4H-carborundum, I substituting for C, 4H polytype, C(h) site, q = +3, no phonon-carrier scattering, defect concentration 1×10²⁰ cm⁻³ by r²SCAN + T-matrix and Boltzmann transport (remark: this method missed its lab check on dopants that give free carriers) => average phonon-defect scattering rate at 2 THz due to the mass difference only 1.6 ns⁻¹, average phonon-defect scattering rate at 3 THz due to the mass difference only 13 ns⁻¹, average phonon-defect scattering rate at 4 THz due to the mass difference only 110 ns⁻¹, average phonon-defect scattering rate at 6 THz due to the mass difference only 270 ns⁻¹, average phonon-defect scattering rate at 8 THz due to the mass difference only 76 ns⁻¹, average phonon-defect scattering rate at 12 THz due to the mass difference only 76 ns⁻¹